Q: What does LAK on r2SCAN geometries give for an In atom (bonded to 5 O; to 6 O without the defect; 3.91 Å from the defect) at interstitial H (charge -1; as a hydroxyl; nearest metals Zn at 2.4 Å, Zn at 2.5 Å, In at 2.5 Å, Zn at 2.5 Å and In at 2.9 Å) in amorphous In-Ga-Zn oxide (In:Ga:Zn = 5:1:6) (remark: such values missed their lab check, which had only other elements; a learned potential made the glass; metals trap two of the electrons, and in HSE06 such forms are almost never as stable as charge +1; includes a lasting rearrangement of the glass)?
A: The C_Q(¹¹⁵In) is 88 MHz.

Q: What does PBEsol on HSE06 geometries give for V_In-V_O in ZnGaInO4 (P2/m) (Ga and Zn ordered in rows, charge 0, spin 1/2, on the In site with 6 O at a mean 2.19 Å and the O site with 3 In and 1 Zn at a mean 2.12 Å, about Cs symmetry, nucleus: Ga with 5 O at 1.86 to 2.22 Å, 4.61 Å from the atom with the most spin, mean of 2 alike) (remark: the isotropic part lacks core polarization)?
A: The Fermi contact term for ⁶⁹Ga is -10.3 MHz and the Ga-69 dipolar hyperfine constant A_dip (A∥ = A_iso + 2A_dip) is 0.49 MHz.

Q: What does r2SCAN+rVV10 give for a single Cu adatom on Co(0001) with Ta in a quarter of its top layer (remark: not checked against measurements; the added element's arrangement is assumed)?
A: The adatom migration barrier for hopping in the most favorable direction is 0.491 eV.

Task: estimate the ωB97M-V/SMD//B3LYP-D4 result for the intermediate in the aqueous cleavage of the Si-O bond of Si(OH)3-OH by HCl (3 further explicit waters, etchant at 1 mol/L, its parts already together, associative path; at this point: adduct).
Answer: Wiberg bond index of the Si–O bond to the leaving group 0.46, IAO partial charge of the central Si 1.80 e, IAO charge on the leaving O -0.72 e and Si–Cl Wiberg index for the newly created bond 0.48

Task: estimate the rev-vdW-DF2 with spin-orbit coupling result for a 4-layer stack of BN in Ab Bc Ab Bc stacking (stacking read from the bottom up, capitals denote anions, electrostatically doped in a symmetric double-gate geometry, carrier temperature 300 K, ions clamped) (remark: not checked against measurements).
Answer: fraction of carriers in layer 3 from the bottom at a hole density of 1×10¹³ cm⁻² 0.30, fraction of carriers in layer 4 from the bottom at a hole density of 1×10¹³ cm⁻² 0.15, fraction of carriers in layer 1 from the bottom at a hole density of 0.3×10¹³ cm⁻² 0.55, fraction of carriers in layer 2 from the bottom at a hole density of 0.3×10¹³ cm⁻² 0.07, fraction of carriers in layer 3 from the bottom at a hole density of 0.3×10¹³ cm⁻² 0.31 and fraction of carriers in layer 4 from the bottom at a hole density of 0.3×10¹³ cm⁻² 0.07

Q: What does r2SCAN+rVV10 give for an unsupported 8-cation-layer ZrO2 (011) slab cleaved from the monoclinic P21/c phase (NH3 coverage of 3 per 38 Å² on each side) (remark: not checked against measurements)?
A: The eff. coordination no., cation layer 1 from the surface, avg. of both faces is 6.6, the eff. coordination no., cation layer 2 from the surface, avg. of both faces is 6.7, the eff. coordination no., cation layer 3 from the surface, avg. of both faces is 6.7 and the eff. coordination no., cation layer 4 from the surface, avg. of both faces is 6.7.

Task: estimate the r2SCAN+rVV10 result for a surface Ru atom (bonded to 9 Ru, and to C of the adsorbate; 1.2 Å below the adsorbate-free surface's top heavy atom) beside the adsorbed product of the step RuCp2 → Ru(C5H5)* + C5H5* on Ru(0001), with a quarter layer of O in hcp hollows (2×2) (coverage 0.99 per nm²) (remark: the product may have lower forms).
Answer: shortest Ru–Ru bond 2.56 Å, Ru-Ru bond length (max) 2.73 Å and ruthenium–carbon bond distance to the adsorbate 2.17 Å

Q: What does transition-state theory on optB88-vdW//r2SCAN+rVV10 give for the reaction GaMe3 → GaMe2* + Me* (GaMe3 = trimethylgallium) at a full inhibitor layer of (dimethylamino)trimethylsilane (bound by SiMe3(NMe2) → SiC5H14N* + ½ H2; 2.0 per nm²), less one molecule per cell, on clean Mo(110) surface (A = 1.54 nm², P = 10 Pa) (remark: not checked against measurements; from a constrained structure, not a true saddle; the true top may be higher; with estimated vibrations)?
A: The base-10 logarithm of the unimolecular rate constant from the adsorbed state in s⁻¹ at 250 °C is 11.0.

Task: estimate the DFT (r2SCAN) result for a Zn atom (bonded to 4 O; 2.74 Å from the defect) at interstitial H (charge -1; as a hydroxyl; nearest metals Zn at 2.2 Å, Zn at 2.7 Å, In at 2.7 Å, Zn at 2.7 Å and Zn at 2.8 Å) in amorphous In-Ga-Zn-O (In:Ga:Zn = 1:1:4) (remark: such values missed their lab check; a learned potential made the glass; it may ionize in a larger cell; metals trap two of the electrons, and in HSE06 such forms are almost never as stable as charge +1).
Answer: ⁶⁷Zn NQCC (C_Q) 14.5 MHz and electric field gradient asymmetry parameter 0.68

Task: estimate the HSE06 on r2SCAN geometries result for 30° Shockley partial dislocation with an Fe interstitial in Si (Fd-3m) (Burgers vector 1/6⟨112⟩, line along ⟨110⟩, glide plane (111), core structure: glide set, with its core atoms paired along the line, one defect per 15.4 Å of line) (remark: the same calculation in r2SCAN missed its lab check; for the charge and state that HSE06 prefers).
Answer: segregation energy to the dislocation with E_F at VBM + 0.16 eV, sign chosen so that positive means attraction 0.11 eV and segregation energy to the dislocation with E_F at VBM + 1.11 eV, sign chosen so that positive means attraction 0.24 eV

Task: estimate the ωB97M-V/SMD//B3LYP-D4 result for the breaking of the Y-O bond in a cluster model of Y2O3, YF2(H2O)-OY(OH)2(H2O), on reaction with F⁻ in the aqueous phase (pathway with the entering group first bound to the metal, at 1 M etchant with 3 more explicit waters) (remark: this method missed its lab check; includes the metal's uptake of water; the metal may hold too few waters; forms with a further bridge, which can be much lower, were left out).
Answer: free energy of the product complex with respect to the isolated reactants at 25 °C -53.6 kJ/mol

Task: estimate the transition-state theory on optB88-vdW//r2SCAN+rVV10 result for the reaction OH* + BuSH → SBu* + H2O (BuSH = butanethiol) on a-TiO2 slab with 4.1 surface OH per nm² (A = 1.46 nm², P = 10 Pa) (remark: r2SCAN+rVV10 missed its lab check on sticking probabilities; one patch of a glass that a learned potential made).
Answer: activation energy for reaction out of the adsorbed state from the Arrhenius equation at 250 °C 0.37 eV, base-10 logarithm of the unimolecular rate constant from the adsorbed state in s⁻¹ at 250 °C 8.2 and log10 of the fraction of impinging molecules that react at 250 °C -1.6

Q: What does r2SCAN+rVV10 give for one Hf atom on free-standing monolayer 1H-MoSe2 with two Se vacancies, one in each face and as close as they can be (remark: this method missed its lab check)?
A: The maximum binding energy over all sites, relative to the free atom (positive = bound) is 6.27 eV, the energy of the transition state for crossing the sheet, with the free atom as zero is -4.08 eV, the ΔE at the most stable site vs. bulk Hf is 0.41 eV, the energy relative to bulk Hf at the transition state for passing through is 2.60 eV, the most favourable site energy, adatom on the perfect sheet taken as zero is -3.95 eV and the E_TS for penetration vs. adatom on the pristine sheet is -1.77 eV.

Q: What does DFT (r2SCAN) give for F at O's lattice site in an m-HfO2(010) stack between TiN(001) electrodes, excess O 7.5 nm⁻² (3-fold Hf-coordinated site in m-HfO2, 10.0 Å from the electrode's outermost plane at interface 1, 9.4×10¹³ cm⁻²) (remark: one site in one model; not checked against measurements)?
A: The formation energy with E_F at the electrode Fermi level, relative to F2 and O2 molecules is -0.21 eV.

Q: What does LAK with a full core hole on r2SCAN geometries give for an O atom (neighbours Ga at 1.83 Å (which has 4 O), Ga at 1.84 Å (4 O)) in amorphous In-Ga-Zn-O (In:Ga:Zn = 1:3:2) (sample 3, generated by quenching, no defect introduced, smeared by 1 eV, energy axis anchored to the peak position measured for ZnO) (remark: not checked against measurements; a learned potential made the glass)?
A: The O K-edge absorption cross section at the 1st of 3 peaks is 0.86 Mb, the O K-edge XANES peak height (absolute cross section, 2nd of 3 peaks) is 0.97 Mb and the photoabsorption cross-section σ at the 3rd of 3 O K-edge peaks is 0.67 Mb.

Q: What does transition-state theory on r2SCAN+rVV10 give for the reaction pyridine → C5H4N* + H* (by C-H scission) on clean W(110) surface (A = 1.13 nm², P = 10 Pa) (remark: this method missed its lab check on sticking probabilities; assumes that the H is carried off)?
A: The log10(net TOF / s⁻¹) at 150 °C, without competing reactions is 4.4, the log10(net TOF / s⁻¹) at 250 °C, without competing reactions is 4.4, the log10(net TOF / s⁻¹) at 350 °C, without competing reactions is 4.4 and the log10(net TOF / s⁻¹) at 450 °C, without competing reactions is 4.3.

Q: What does r2SCAN + T-matrix and Boltzmann transport give for the Zn_C defect in 3C-SiC (+1 charge state with 3 unpaired e⁻, excluding scattering by free carriers) (remark: this method missed its lab check on dopants that give free carriers; the defect's scattering is probably a little low; leaves out scattering by the defect's spin or reorientation; may not be converged in the phonon mesh)?
A: The defect concentration giving Δκ_L/κ_L,0 = −10% at 300 K is 2.3e+18 cm⁻³ and the defect concentration giving Δκ_L/κ_L,0 = −50% at 300 K is 6e+19 cm⁻³.

Task: estimate the r2SCAN + dilute-defect thermodynamics result for the Si_i defect in RuSi (Pm-3m) (remark: not checked against measurements; may not be converged with the cell's size).
Answer: effective E_f of the defect in stoichiometric material at low T 6.52 eV

Task: estimate the r2SCAN+rVV10 result for the reaction [C5H7O2]* + HfCp2Cl2 → Cl* + [C5H7O2]Hf(C5H5)2Cl* (HfCp2Cl2 = dichlorobis(cyclopentadienyl)hafnium) at a full inhibitor layer of acetylacetone (enol) (bound by Hacac + OH* → C5H7O2* + H2O; 3.3 per nm²) on a-HfO2 slab with 6.7 surface OH per nm² (surface cell area 1.19 nm²) (remark: not checked against measurements; from a constrained structure, not a true saddle; one patch of a glass that a learned potential made).
Answer: transition-state energy referenced to the reactants at infinite separation 1.49 eV and reaction barrier from the adsorbed state 2.18 eV

Q: What does r2SCAN+rVV10 give for W on free-standing 1L h-BN with a V_B whose 3 under-coordinated rim atoms are replaced by O (remark: not checked against measurements; the top is a crossing of two electronic states; a trap on the path costs more to leave; assumes that the spin changes freely)?
A: The cross-layer diffusion barrier starting at the landing site is 2.22 eV.

Q: What does RPBE on r2SCAN+rVV10 geometries give for a shorted capacitor of polar (Pca21) Hf0.5Zr0.5O2 (001) between Mo(110) electrodes (8 cation planes thick, ordered alloy, bcc Mo strained to fit the film, abrupt single-domain model, polarization counted from cubic fluorite, with Al in place of all the outermost cations and 1/2 O removed for each outermost cation at its top interface, polarized away from the top interface) (remark: the same calculation in HSE06 missed its lab check)?
A: The electron barrier height for polarization directed away from the interface is 2.49 eV, the Φ_n (P pointing toward the interface) is 1.29 eV, the hole Schottky barrier height with polarization pointing away from the interface is 1.66 eV and the hole barrier height for polarization directed toward the interface is 2.86 eV.

Task: estimate the transition-state theory on ωB97M-V//r2SCAN+rVV10 result for the reaction GeH4(g) + Cl* → H* + GeH3Cl(g) (exchange with a surface group; the two bonds swap partners) at a surface Ge atom on Ge(001)-(2×1):Cl (2.56 nm² supercell) (remark: not checked against measurements).
Answer: log₁₀ of the rate of crossing the barrier from the gas, per free site, in s⁻¹, at p = 1 Torr and T = 300 °C -7.2, log₁₀ of the rate of crossing the barrier from the gas, per free site, in s⁻¹, at p = 1 Torr and T = 400 °C -5.7 and log₁₀ of the rate of crossing the barrier from the gas, per free site, in s⁻¹, at p = 1 Torr and T = 500 °C -4.5

Task: estimate the HSE06 on r2SCAN geometries result for a Ga atom (bonded to 4 O at 1.82 to 1.90 Å) in amorphous In-Ga-Zn oxide (In:Ga:Zn = 1:1:2) (defect-free, quenched sample 6) (remark: such values missed their lab check; a learned potential made the glass).
Answer: gallium-71 quadrupolar coupling C_Q -24.2 MHz

Task: estimate the hybrid DFT (HSE06) result for V_O–2H complex near the interface of a-Al2O3 on a-InGaZn4O7 (at a depth of 0.1 Å in amorphous Al2O3 from interface 1) (remark: one site in one model; a nearby site is lower; a lower state of another sort isn't counted; a lower structure may be missing; not checked against measurements).
Answer: energy gained by binding 2 separate interstitial H atoms from 4.5 Å into a-Al2O3 (positive if bound), E_F at the bottom of the a-InGaZn4O7 conduction band -0.34 eV